Computed values

amorphous InGaZnO<sub>4</sub> with an amorphous Al<sub>2</sub>O<sub>3</sub> overlayer, Ga atom (bonded to 3 O at 1.78 to 1.95 Å and 1 N at 1.93 Å; bonded to the added N; 4.1 Å into the amorphous InGaZnO4 from the interface) at an O vacancy with added N (charge +2; spin moment 1 μB; 2.6 Å into the amorphous InGaZnO4 from the interface) in a stack
functional: HSE06 ΔSCF
remark: atoms' shifts narrowly missed their lab check; one small model of the interface; the mean of any spin-split line; includes a wider rearrangement of the stack; atoms move off their sites
core-level Ga 2p binding-energy shift (relative to the same atom without the defect): 0.17 eV

amorphous WO<sub>3</sub> surface bearing 4.1 OH groups per square nanometer, a model of the native oxide on W metal, reaction O-H* + RuO4 → O* and (RuO4·H)*, 1.46 nm² surface unit cell
functional: HSE06-D3(BJ)//r²SCAN+rVV10
remark: r2SCAN+rVV10 missed its lab check on barriers; one patch of a glass that a learned potential made
activation barrier (from the adsorbed state): 1.24 eV
transition-state energy (relative to the separated reactants): 0.66 eV